Calculated properties

Within ωB97X-D3(BJ), gaseous Zr(OMe)4(CO) (name: carbonyltetramethoxozirconium) is found to have a largest ∠O–Zr–O of 113 degrees.
gaseous Zr(OMe)4(NH3)⁺ (doublet, cation of: amminetetramethoxozirconium) was studied in ωB97X-D3(BJ), where its largest ∠O–Zr–O equals 121 degrees.